Simulation summary

We ran DFT-r2SCAN on Tb3Ni6Ga2 (Im-3m, No. 229) and found that its unscreened free-electron (Drude) plasma energy is 2.15 eV, its lowest plasmon excitation energy is 14.47 eV, its −ε′/ε″ (633 nm) is 0.56, its solar-weighted absorptance of an optically thick sample is 38 %, its luminous transmittance T_lum for a 10 nm thin film is 22 % and its mean imaginary dielectric constant ε₂ due to interband transitions at wavelengths of 800 to 2500 nm is 47. When Ti2CrIr2PdAl2 (P-4m2) is calculated with DFT-r2SCAN, the unscreened free-electron (Drude) plasma energy is 3.19 eV, the minimum unscreened plasma energy over polarizations is 3.10 eV, the lowest plasmon excitation energy is 19.31 eV, the solar-weighted absorptance of an optically thick sample is 49 %, the luminous transmittance T_lum for a 10 nm thin film is 22 % and the hyperbolic window width is 0.00 eV. We ran r2SCAN+rVV10 on Ca2CeN2 (R-3m, No. 166) and found that its unscreened free-electron (Drude) plasma energy is 2.49 eV, its minimum unscreened plasma energy over polarizations is 0.84 eV, its lowest plasmon excitation energy is 10.12 eV, its solar-weighted absorptance of an optically thick sample is 70 %, its luminous transmittance T_lum for a 10 nm thin film is 65 % and its hyperbolic window width is 0.55 eV. We ran DFT-r2SCAN on La4Ni2Ag3 (P2/m) and found that its unscreened free-electron (Drude) plasma energy is 3.21 eV, its minimum unscreened plasma energy over polarizations is 2.58 eV, its lowest plasmon excitation energy is 10.81 eV, its −ε′/ε″ (633 nm) is 0.28, its solar-weighted absorptance of an optically thick sample is 40 % and its luminous transmittance T_lum for a 10 nm thin film is 31 %. When Y3Zn9Ge2 (Immm, No. 71) is calculated with DFT-r2SCAN, the unscreened free-electron (Drude) plasma energy is 3.90 eV, the minimum unscreened plasma energy over polarizations is 3.34 eV, the lowest plasmon excitation energy is 13.89 eV, the −ε′/ε″ (633 nm) is 0.04, the solar-weighted absorptance of an optically thick sample is 38 % and the luminous transmittance T_lum for a 10 nm thin film is 18 %. When Sr6RhPd (C2/m, No. 12) is calculated with r2SCAN+rVV10, the unscreened free-electron (Drude) plasma energy is 2.45 eV, the minimum unscreened plasma energy over polarizations is 2.21 eV, the lowest plasmon excitation energy is 5.49 eV, the −ε′/ε″ (633 nm) is 0.67, the solar-weighted absorptance of an optically thick sample is 41 % and the luminous transmittance T_lum for a 10 nm thin film is 52 %. When YMnRu (Imma) is calculated with DFT-r2SCAN, the unscreened free-electron (Drude) plasma energy is 3.64 eV, the minimum unscreened plasma energy over polarizations is 2.89 eV, the lowest plasmon excitation energy is 12.91 eV, the −ε′/ε″ (633 nm) is 0.16, the solar-weighted absorptance of an optically thick sample is 39 % and the luminous transmittance T_lum for a 10 nm thin film is 23 %. When Fe2Ni3 (C2/m) is calculated with DFT-r2SCAN, the unscreened free-electron (Drude) plasma energy is 6.36 eV, the minimum unscreened plasma energy over polarizations is 6.21 eV, the lowest plasmon excitation energy is 11.79 eV, the −ε′/ε″ (633 nm) is 0.19, the solar-weighted absorptance of an optically thick sample is 33 % and the luminous transmittance T_lum for a 10 nm thin film is 17 %. We ran DFT-r2SCAN on YPt4In4 (P63/mmc, No. 194) and found that its unscreened free-electron (Drude) plasma energy is 5.06 eV, its minimum unscreened plasma energy over polarizations is 2.74 eV, its lowest plasmon excitation energy is 12.35 eV, its −ε′/ε″ (633 nm) is 0.31, its solar-weighted absorptance of an optically thick sample is 40 % and its luminous transmittance T_lum for a 10 nm thin film is 31 %. We ran DFT-r2SCAN on Ca2AgZn6 (Fm-3m, No. 225) and found that its unscreened free-electron (Drude) plasma energy is 5.05 eV, its lowest plasmon excitation energy is 11.08 eV, its −ε′/ε″ (633 nm) is 2.1, its solar-weighted absorptance of an optically thick sample is 19 %, its luminous transmittance T_lum for a 10 nm thin film is 35 % and its mean imaginary dielectric constant ε₂ due to interband transitions at wavelengths of 800 to 2500 nm is 64. When CuAu4Zn2Al (R-3m, No. 166) is calculated with DFT-r2SCAN, the unscreened free-electron (Drude) plasma energy is 8.72 eV, the minimum unscreened plasma energy over polarizations is 8.32 eV, the −ε′/ε″ (633 nm) is 0.88, the solar-weighted absorptance of an optically thick sample is 21 %, the luminous transmittance T_lum for a 10 nm thin film is 27 % and the hyperbolic window width is 0.00 eV. When ScNi5In7 (Imm2) is calculated with DFT-r2SCAN, the unscreened free-electron (Drude) plasma energy is 2.85 eV, the minimum unscreened plasma energy over polarizations is 2.52 eV, the lowest plasmon excitation energy is 12.90 eV, the solar-weighted absorptance of an optically thick sample is 42 %, the luminous transmittance T_lum for a 10 nm thin film is 21 % and the hyperbolic window width is 0.00 eV.